DFT results

formula; symmetry; system; method; result
monoclinic VZr₂N₃; C2/m; -; r²SCAN; mean atomic volume 11.4 A^3/atom
rhombohedral RbGeI3; R3m; +1.5% biaxial strain in the (10-10) plane; PET-MAD-S 1.6 (machine-learned potential); "energy relative to the unstrained structure 0.924 meV atom⁻¹; average of the two in-plane principal stresses (tension taken as positive) 0.228 GPa"